Calculated properties

| crystal | space group | case | functional | remark | result | observed |
|---|---|---|---|---|---|---|
| Ti6ON | P-31c | - | DFT-r2SCAN | - | G 102 GPa; Young's modulus 255 GPa | - |
| LuCu2O4 | C2/c | temperature: 300 | DFT-HSE06 | without scattering by spins | lattice contribution to the thermal conductivity at 300 K, maximum over all directions (Boltzmann transport, HSE06) 13.86 W/(m K); Tr(κ_L)/3 of the isotope-pure crystal at 300 K from the phonon Boltzmann equation with HSE06 12.35 W/(m K); κ_lat (a axis, 300 K, HSE06 BTE) 11.25 W/(m K); HSE06-BTE κ_l ∥ b at 300 K 11.93 W/(m K); lattice part of the thermal conductivity parallel to c at 300 K (Boltzmann transport theory, HSE06 hybrid DFT) 13.57 W/(m K) | - |
| AgI | Fm-3m | - | HSE06 with spin-orbit coupling | - | calculated band gap 1.45 eV | AgI (wurtzite, P63mc): band gap = 2.8 eV (300 K) |
| RhPt | R-3m | (01-15) facet | DFT-r2SCAN | - | E_surf 2.22 J/m² | - |
| Hf3ON | Fddd | (100) surface | DFT-PBEsol | - | E_surf 1.60 J/m² | - |
| InMoS2 | R3m | - | DFT-r2SCAN | - | total magnetic moment per atom 0.00 μB/atom | - |
| Zr3Nb4In | P4/mmm | - | r²SCAN+rVV10 | - | ΔE_f -0.09 eV atom⁻¹ | - |
| LuSc2Se6 | P-3m1 | - | r²SCAN+rVV10, from the optical spectrum | - | ħω_p (Drude) 1.79 eV | - |